DFT results

MS0 gives a two-dimensional crystal of ordered GaSe0.5S0.5 a calculated largest Eg near the Fermi energy of 2.628 eV and a calculated E_LUMO − E_HOMO of 2.628 eV.

DD-PBE0 predicts that Mg2Cd3STe4 (Cm) has a calculated largest Eg near the Fermi energy of 1.728 eV and a calculated E_LUMO − E_HOMO of 1.728 eV.

HISS predicts that a neutral Te-on-Sb antisite (next to 2 Se and 4 Te) in a sheet of Sb2SeTe2 (20-atom cell) (remark: doubtful) has a calculated largest Eg near the Fermi energy of 0.292 eV and a M_tot per cell of 0.999 μB.

r2SCAN gives a neutral Fe interstitial in RbAg2FeV2O8 (P-3) (42-atom cell) (remark: not the ground state) a calculated largest Eg near the Fermi energy of 0.655 eV and a calculated E_LUMO − E_HOMO of 0.075 eV.